Calculated properties

Mg3ZnO4 (space group Cmmm, orthorhombic), (001) biaxial strain, ε_∥ = +2.4%, ε_⊥ = 0 by HSE06+D3(BJ)-ATM -> theoretical band-gap energy 4.80 eV